Calculated properties

TaWB2 (P21/m), (210) surface
functional: BEEF-vdW, on RPBE's structures
energy of adsorption Ead of nitrogen at the BEEF-vdW level: -1.29 eV